DFT results

Co2MoAl (Fm-3m, No. 225), (331)-oriented surface
functional: r2SCAN
work function φ: 4.55 eV